Computed values

When Na$_{2}$ScH$_{4}$ in R$\bar{3}$m is calculated with r2SCAN+rVV10, the calculated bandgap energy is 0.00 eV.
We ran r2SCAN+U on LiUO$_{3}$ in R3c and found that its mass density is 7.59 g/cm³ and its formation energy with respect to competing phases is -34 meV/atom.